| Crystal | Case | Theory | Wiberg bond index (WBI) of the Zn–water bond |
|---|---|---|---|
| [Zn(H2O)6]²⁺(aq) | geometry: octahedral, multiplicity: 1 | ωB97M-V/SMD//B3LYP-D4 with no outer waters | 0.11 |